Calculations on the reaction HF(g) → HF(surface, split or whole) on reorganized amorphous SiO₂ surface with fluorine after HF adsorption to a coverage of 1.4 nm⁻² (1.45 nm² cell) with r2SCAN+rVV10 (remark: not checked against measurements; a rebuilt layer, which a real surface needn't reach; one patch of a glass that a learned potential made) yield a mean ΔE_rxn from zero up to this coverage of -0.93 eV and a mean reaction energy between 0.7 nm⁻² and this coverage of -0.80 eV. Calculations on the jump of one solute Ni atom into a neighboring Cu vacancy in Cu [Fm-3m] (2.53 Å jump with fractional vector 0, 0.5, 0.5) with LAK + a wind-force scattering model (remark: the same calculation in r2SCAN missed its lab check) yield a K (= Z*_w·ρ, j ∥ jump direction, negative along the electron flow) of -172 μΩ cm. With HSE06-D3(BJ)//r2SCAN+rVV10, we obtain for the reaction Al(CH3)3(g) → Al(CH3)2* + CH3* (dissociative adsorption) at two bonded surface atoms (bare Si and bare Si) on otherwise H-terminated Si(110) (1.25 nm² cell) (remark: r2SCAN+rVV10 missed its lab check on barriers; a barrierless path may exist; the saddle may be that of another motion) an activation barrier relative to the adsorbed state of 0.00 eV, a transition state energy with respect to the isolated reactants of -0.90 eV and a reverse activation energy of 1.91 eV. Calculations on a Mo vacancy near the interface of h-BN on monolayer MoS2 (3.1 Å into the monolayer MoS2 from interface 2, at a site bonded to 6 S) with HSE06+D3(BJ) (remark: one site in one model; a broken-symmetry spin state) yield a total spin magnetisation in charge state 0 of 0.00 Bohr magnetons, a d_min(S–S) across the vacancy, q = 0 of 2.05 Å and a largest local magnetic moment by Hirshfeld analysis, on Mo, charge state 0 of 0.54 Bohr magnetons. With HSE06 ΔSCF on r2SCAN+rVV10 geometries, we obtain for a surface Ti atom (bonded to 6 O; 2.3 Å below the surface's top heavy atom) of chlorinated rutile TiO2(110), with 2.6 terminal Cl and 2.6 bridging Cl per nm² (remark: its lab check passed, but had no case like this; its calibration, in a metal, may not carry over; less sure for a transition metal in a compound) a Ti 2p3/2 binding energy (referenced to the vacuum level, calibrated to one measured line) of 464.14 eV. Calculations on a free pair of neutral fluorine and aluminum atoms (lowest electronic state found, the interaction energy over the bare nuclei's repulsion) with scalar-relativistic r2SCAN (remark: not checked against measurements) yield a screening function Φ(R = 0.35 Å) of 0.169, a screening function Φ(R = 0.4 Å) of 0.136, a screening function Φ(R = 0.45 Å) of 0.111, a screening function Φ(R = 0.5 Å) of 0.0917, a screening function Φ(R = 0.6 Å) of 0.0661 and a screening function Φ(R = 0.7 Å) of 0.0508. With RPBE//rev-vdW-DF2, we obtain for N₂ adsorbed on Mo(110) with a precoverage of 5.3 CN nm⁻² (1.12 nm² cell) (remark: the same calculation in rev-vdW-DF2 missed its lab check on clean surfaces) an adsorption energy, with more negative values meaning stronger binding of 0.17 eV and an adsorption energy penalty vs. the clean surface (positive = weaker binding) of 0.95 eV. With r2SCAN, we obtain for diffusion of the O vacancy in bulk corundum Al2O3 (charge +2) (remark: not checked against measurements; no finite-size charge correction) an activation barrier for migration of 1.88 eV. Calculations on cleavage of free SnH₂(PH₃)⁺ into SnH(PH₃) and H with the charge retained on the H fragment with ωB97M-V//ωB97X-D3(BJ) (remark: not checked against measurements) yield a dissociation energy at 0 K of 8.67 eV. With transition-state theory on ωB97M-V//PBE0-D3(BJ), we obtain for the gas-phase reaction Ta(OMe)5 + H2 → TaH(OMe)4 + MeOH (remark: not checked against measurements; the saddle lies below the separated products) a log10 k_eff (s⁻¹) per molecule at 100 Pa co-reactant pressure and 200 °C of -8.9, a log10 k_eff (s⁻¹) per molecule at 100 Pa co-reactant pressure and 300 °C of -6.7 and a log10 k_eff (s⁻¹) per molecule at 100 Pa co-reactant pressure and 400 °C of -5.2. Calculations on the reaction CH3N(C)CH2CH2N(C)CH2* → CH3N(C)CH2CH2NC* + CH2* on Al/Co-terminated CoAl(110) with harmonic transition-state theory on rev-vdW-DF2 (remark: this method missed its lab check on barriers) yield a base-10 logarithm of the forward reaction rate constant in s⁻¹ at 200 °C of 4.9, a base-10 logarithm of the forward reaction rate constant in s⁻¹ at 300 °C of 6.3, a base-10 logarithm of the forward reaction rate constant in s⁻¹ at 400 °C of 7.4 and a log₁₀(k_−1/s⁻¹), reverse step, per site with θ = 1 for each reacting adsorbate, T = 300 °C of -0.2. Calculations on P21/c HfO₂ co-doped with 6.25% Gd and 3.12% Si on the cation sublattice, charge-compensated by vacancies on 1.56% of O sites (stress-free, one quasi-random Hf29Gd2SiO63 cell) with r2SCAN+rVV10 (remark: not checked against measurements) yield a short lattice constant of the pseudocubic cell of 5.121 Å, a median of the three pseudocubic lattice parameters of 5.184 Å and a pseudocubic long-axis length of 5.307 Å. Calculations on a Zn atom (neighbours O at 1.90, 1.92 and 1.96 Å; H at 1.89 Å; nearest metal Ga at 2.95 Å; 1.89 Å from the defect) at an O vacancy holding one H (charge 0; as H on metal; the missing O was bonded to 2 In, 1 Ga and 1 Zn; nearest metals In at 1.9 Å, Zn at 2.0 Å, Ga at 2.6 Å, In at 2.6 Å and Zn at 3.0 Å) in amorphous In-Ga-Zn oxide (In:Ga:Zn = 1:3:6) with LAK on r2SCAN geometries (remark: not checked against measurements; a learned potential made the glass; the isotropic part lacks core polarization; this form is never the stable one in HSE06) yield an isotropic ⁶⁷Zn hyperfine coupling constant of 9.7 MHz, a ⁶⁷Zn hyperfine principal value (smallest in magnitude) of 8.5 MHz, a principal value of A(⁶⁷Zn) with the second-largest magnitude of 9.1 MHz and a largest-magnitude principal value of the ⁶⁷Zn hyperfine tensor of 11.4 MHz. Calculations on the gas-phase dissociation Sn(NMe2) → Sn + NMe2 with PBE0-D3(BJ)//ωB97X-D3(BJ) (remark: not checked against measurements; an atom's spin-orbit lowering may be too small) yield a BDE(0 K) of 2.45 eV. Calculations on gallium incorporated at one Al lattice site 5.4 Å beneath the Al₃Ti(110) surface (Al-terminated) with r2SCAN+rVV10 on rescaled rev-vdW-DF2 geometries (remark: the same calculation in rev-vdW-DF2 missed its lab check on pure metals) yield a substitutional incorporation energy (Ga source: gaseous GaH₃ minus 3/2 H₂, Al sink: crystalline Al) of -1.54 eV. With r2SCAN+rVV10, we obtain for AlMe3 adsorbed on amorphous InGaZnO4 with 6.9 OH per nm² (coverage 0.86 per nm², intact) (remark: not checked against measurements; one small patch, and a learned potential made the glass; counts from the monomer, though the vapour can be largely dimers; the surface is metastable, as it has a lower form; at best metastable, as a reacted form is lower in r2SCAN+rVV10) an E_ad (negative values indicate attraction to the surface) of -1.85 eV. With rev-vdW-DF2, we obtain for cleavage of iodine from surface-bound SiFI₂, with SiFI and I both staying adsorbed, on TaSi₂(101̄2) terminated by silicon (remark: not checked against measurements; the surface itself rearranges) a ΔE_rxn (species adsorbed separately) of -0.34 eV. With r2SCAN, we obtain for C on Si's site near the interface of nitrided SiO2 on 4H-SiC(11-20) (6.8 Å into the 4H-SiC from interface 2, at a site bonded to 4 C, Fermi level at the VBM of 4H-SiC, against graphite and Si) (remark: one site in one model; not checked against measurements) a formation energy of the defect with charge q = 0 of 3.79 eV. With PBEsol on HSE06 geometries, we obtain for the (C_Si + V_N) complex in beta-trisilicon tetranitride [P6₃/m, No. 176] (charge -2, spin 1/2, on the N site with 3 Si at a mean 1.74 Å, about C1 symmetry, nucleus: N with 1 C at 1.47 Å and 2 Si at 1.74 to 1.76 Å, 1.47 Å from the atom with the most spin) an a_iso(¹⁴N) of -3.83 MHz, a dipolar hyperfine coupling T of ¹⁴N (A∥ = A_iso + 2T) of 2.91 MHz, a ¹⁴N quadrupole coupling constant e²qQ/h of -2.88 MHz and a spin density integrated over the atom's Voronoi cell of 0.065 electrons. Calculations on an O atom (bonded to 1 In, 1 Ga and 1 Zn; 3.15 Å from the defect) at interstitial H (charge -1; as a hydroxyl; nearest metals Zn at 2.3 Å, Ga at 2.3 Å, Zn at 2.6 Å, Zn at 2.7 Å and In at 2.7 Å) in amorphous In-Ga-Zn oxide (In:Ga:Zn = 4:2:3) with HSE06 on r2SCAN geometries (remark: such values missed their lab check; a learned potential made the glass; metals trap two of the electrons, and in HSE06 such forms are almost never as stable as charge +1) yield an electric quadrupole coupling constant C_Q of the O-17 nucleus of 4.73 MHz. Calculations on SiH2I2 adsorbed on bare Ir(111) (coverage 0.98 per nm², intact) with r2SCAN+rVV10 (remark: at best metastable, as a reacted form is lower in r2SCAN+rVV10) yield a net atoms-in-molecules (Bader) charge on the adsorbate of 0.36 e and an adsorbate-induced work-function shift, Δφ of -1.46 eV. With harmonic transition-state theory on optB88-vdW//rev-vdW-DF2, we obtain for MoOBr₂* → MoBr₂* + O* on the Si-terminated tetragonal MoSi₂(112) surface (remark: the same calculation in rev-vdW-DF2 missed its lab check on barriers) a base-10 logarithm of the forward reaction rate constant in s⁻¹ at 200 °C of 9.7, a base-10 logarithm of the forward reaction rate constant in s⁻¹ at 300 °C of 10.2, a base-10 logarithm of the forward reaction rate constant in s⁻¹ at 400 °C of 10.6 and a log₁₀(k_−1/s⁻¹), reverse step, per site with θ = 1 for each reacting adsorbate, T = 300 °C of 4.9. With RPBE, we obtain for L12 MgAg3 [Pm-3m] (remark: not checked against measurements) a Drude plasma frequency squared, (ħω_p,D)² of 73.1 eV². With RPBE//rev-vdW-DF2, we obtain for the bond-breaking step that turns adsorbed CH₃CHCH into adsorbed CH₃CCH plus hydrogen adatom on Al/Ir-terminated IrAl(110) an E_a from the adsorbed reactant of 0.55 eV. Calculations on the gas-phase ion-pair formation e⁻ + (CF3)2CHOH → CF3CH(CF2)OH⁺ + F⁻ + e⁻ (parent molecule: hexafluoroisopropanol) with B2GP-PLYP-D3(BJ)//ωB97X-D3(BJ) (remark: not checked against measurements) yield a thermochemical threshold at 0 K of 10.23 eV. Calculations on the reaction [C2H5O]* + Ru(tmm)(CO)3 → [C2H5O]Ru(tmm)(CO)2* + CO (Ru(tmm)(CO)3 = tricarbonyl(trimethylenemethane)ruthenium) at a full inhibitor layer of ethanol (bound by EtOH → C2H5O* + ½ H2; 6.7 per nm²), less one molecule per cell, on pristine TiN(100) (1.78 nm² cell) with optB88-vdW//r2SCAN+rVV10 (remark: not checked against measurements; from a constrained structure, not a true saddle) yield a TS energy relative to separated reactants of 3.15 eV and an activation energy from the adsorbed state of 3.90 eV. With r2SCAN on HSE06 geometries, we obtain for the (Al_Si + V_N) complex in Si₂N₂O (disilicon dinitride oxide) [Cmc2₁, No. 36] (charge -1, spin 1/2, about C1 symmetry, nucleus: Si with 1 O at 1.65 Å and 2 N at 1.74 to 1.77 Å, 2.99 Å from the atom with the most spin) a spin density integrated over the atom's Voronoi cell of 0.289 electrons. Calculations on the Al vacancy on Al-terminated fluorite PtAl2(111) (ideal cut, lowest-energy termination) with r2SCAN (remark: this method missed its lab check on pure metals' adatoms) yield a migration activation energy of 1.04 eV and an effective diffusion barrier, formation energy plus migration barrier, stoichiometric crystal at 300 °C of 2.13 eV. With r2SCAN+rVV10//rev-vdW-DF2, we obtain for the reaction Ru(dmbd)(CO)3* → Ru(CH3C(CH)C(CH2)CH3)(CO)3* + H* on Ru(0001) precovered with 7.5 O per nm² (1.59 nm² cell, dmbd: 2,3-dimethylbutadiene) (remark: the same calculation in rev-vdW-DF2 missed its lab check on clean surfaces' barriers; it binds differently on the clean surface) a TS energy shift, covered minus clean surface, gas-referenced of 2.31 eV. With HSE06, we obtain for gadolinium-doped wurtzite Al₀.₈₃Sc₀.₁₇N (2.08% of cation sites) (stress-free, one quasi-random Al39Sc8GdN48 cell, single domain) (remark: the same calculation in r2SCAN+rVV10 missed its lab check) a piezoelectric modulus d33 of 10.7 pm/V, a piezoelectric modulus d31 of -4.2 pm/V, a piezoelectric modulus d15 of -3.0 pm/V and a piezoelectric strain coefficient d33,f of a laterally clamped film, along c of 6.99 pm/V. With ωB97M-V//ωB97X-D3(BJ), we obtain for gaseous W(OMe)4 (name: tetramethoxotungsten) (remark: not checked against measurements; spin-contaminated) a first VDE of the corresponding monoanion of 1.18 eV. With LDA, we obtain for wz-GaN:Ca,Ti with 25% Ca and 25% Ti as percentages of all cation sites (stress-free, one quasi-random Ga24Ca12Ti12N48 cell, single domain) (remark: not checked against measurements) a stiffness tensor element c11 of 232 GPa, a stiffness tensor element c12 of 130 GPa, a stiffness tensor element c13 of 117 GPa, a stiffness tensor element c33 of 189 GPa and a stiffness tensor element c44 of 63 GPa.